Crystal & Case & Functional & Remark & out-of-plane IR intensity per cell [km/mol] \\
\hline
α-cristobalite SiO2(101) with 4.9 single silanols per nm² & band of the Si-O stretch of OH bonded to Hf and Si (one mode per cell) at the reacting site before the step O-Hf(OMe)3* + H2O → O-Hf(OH)(OMe)2* + MeOH (earlier: Hf(OMe)4 monomer binds at O-H and loses OMe as MeOH), 1.6 nm² cell & rev-vdW-DF2 & not checked against measurements & 72 \\